Calculated properties

| compound | symmetry | case | theory | remark | formation energy [eV per atom] |
|---|---|---|---|---|---|
| trigonal Mg<sub>2</sub>Mo<sub>2</sub>TiZrC<sub>2</sub> | P3m1 | superlattice period 2 + 2 | GGA-PBEsol | - | -0.28 |
| orthorhombic NbTaHf<sub>2</sub>Si<sub>2</sub> | Pma2 | superlattice period 1 + 1 | GGA-PBEsol | - | -0.71 |
| rhombohedral Pb<sub>2</sub>SeS | R-3m | superlattice period 1 + 1 | SevenNet-0 (machine-learned potential) | - | -0.56 |
| MoWAg2CuAl3 | Pm | 2 + 2 superlattice | OFR2 | doubtful: it includes the strain energy of another functional's geometry | 0.18 |